* beta-trisilicon tetranitride, Sc_Si center, N↑ − N↓ equivalent to 1 μB at q = 0 and 0 μB at q = -1: r²SCAN (remark: such energies were too low in their lab check) vertical optical emission energy, conduction band to defect, charge 0 before capture 4.30 eV, Franck-Condon photoionization energy for hole release from charge 0 0.69 eV